RPBE//r2SCAN+rVV10 gives the reaction Ru(EtCp)(NC4H4) → C11H12NRu* + H* (by C-H scission; Ru(EtCp)(NC4H4) = (ethylcyclopentadienyl)(pyrrolyl)ruthenium) on bare Co(0001) (0.84 nm² cell) (remark: r2SCAN+rVV10 missed its lab check on barriers; a higher saddle may lie on the way; crowded by its periodic images; the adsorbed molecule has a nearly broken bond) an activation barrier (from the adsorbed state) of 1.42 eV.

PBEsol ΔSCF on r2SCAN+rVV10 geometries gives bare tetragonal SrTiO3(001), SrO-ended (remark: its lab check passed, but had no case like this; the real surface's full reconstruction is left out; its calibration, in a metal, may not carry over) a core-level Sr 3d5/2 binding energy (interior line, about 4 Å deep, from the vacuum level, calibrated to one measured line) of 135.63 eV and a core-level Ti 2p3/2 binding energy (interior line, about 4 Å deep, from the vacuum level, calibrated to one measured line) of 459.38 eV.

HSE06 ΔSCF on r2SCAN+rVV10 geometries predicts that a Cl atom (in Cl2MoO; bonded to Mo; Cl-Mo 2.23 Å) of reacted MoOCl4 (split into Cl2MoO (on Si) and 2 × Cl (on Si)) on clean Si(100)-p(2×2) with buckled dimers (coverage 0.85 per nm²) (remark: not checked against measurements; other products may be lower; less sure, as electrons probably drifted into a level that the hole pulls down) has a core-level Cl 2p3/2 binding-energy shift (relative to Cl bonded to Mo in gaseous MoOCl4) of -1.90 eV.

r2SCAN-D4//ωB97X-D3(BJ) gives the oxidative addition MoCl4(g) + H2O(g) → MoH(OH)Cl4(g) (remark: the same calculation in ωB97M-V missed its lab check on activation energies) an activation enthalpy at 298 K (from separated reactants, triplet path) of 240.3 kJ/mol.

dielectric-dependent range-separated hybrid r2SCAN predicts that Pd interstitial within a freestanding 2H-WSe2 monolayer (remark: the same atoms are lower as another defect; such values missed their lab check) has a transition level above valence band (+1/0) of 0.84 eV, a transition level below conduction band (+1/0) of 1.74 eV and a transition level relative to the vacuum level (+1/0) of -4.93 eV.

scalar-relativistic LDA gives the Fe + Sn system (two neutral atoms in free space) (lowest electronic state found, relative to the separate atoms) (remark: not checked against measurements) an interaction energy (1.3 Å apart) of 38.21 eV, an interaction energy (1.4 Å apart) of 23.85 eV, an interaction energy (1.5 Å apart) of 14.23 eV, an interaction energy (1.6 Å apart) of 7.966 eV, an interaction energy (1.8 Å apart) of 0.897 eV and an interaction energy (2 Å apart) of -2.108 eV.

rev-vdW-DF2 predicts that the Al(acac)(CH3)2/Mo(321) adsorption complex (acac: acetylacetonate) (remark: some starts fell apart, so it may be short-lived) has a zero-point energy change on adsorption of -0.05 eV, a net Bader charge on the adsorbate of -1.06 e, a work function change on adsorption (one adsorbate per 1.67 nm²) of -0.42 eV and a highest harmonic wavenumber of the adsorbate of 3068 cm-1.

DFT (r2SCAN) gives one impact of a neutral 25 eV Ne atom on GaN(0001), with three Cl for every four top Ga atoms (incident along the normal, on a line that passes 1.42 Å from Cl 1.8 Å above the top and 0.16 Å from Ga 0.1 Å below the top, slab at 0 K, at the moment of the greatest force on the projectile) (remark: not checked against measurements; one trajectory, not a mean) a potential energy (relative to the slab at rest and the projectile far away) of 10.25 eV.

HSE06 ΔSCF on r2SCAN geometries gives Sb at a substitutional site in cubic diamond (carbon) (charge +1, atom: C with 3 C at 1.51 Å and 1 Sb at 1.87 Å, 1.9 Å from the defect) (remark: such values missed their lab check) a core-level C 1s binding-energy shift (relative to the perfect crystal) of 0.18 eV.

PBE0-D3(BJ)//ωB97X-D3(BJ) gives dissociative electron ionisation of an isolated ReOCl2 molecule giving neutral ReOCl, Cl⁺ and 2 outgoing electrons (remark: not checked against measurements) a thermochemical threshold energy at 0 K of 17.31 eV.

r2SCAN with HSE06 band edges + a polaron self-interaction correction gives a Ga atom occupying a Si lattice site in sinoite (disilicon dinitride oxide) (remark: such peaks were too low in GaN; this method missed its lab check on levels) an emission peak if radiative (electron capture at charge 0) of 4.21 eV.

ωB97M-V//ωB97X-D3(BJ) gives the reactant complex of the gas-phase oxidative addition Ru(dmbd)(CO)2 + CH3OH → RuH(CH3O)(dmbd)(CO)2 (singlet; dmbd: 2,3-dimethylbutadiene) (remark: not checked against measurements) an enthalpy at 298 K relative to the separated reactants of -69.5 kJ/mol.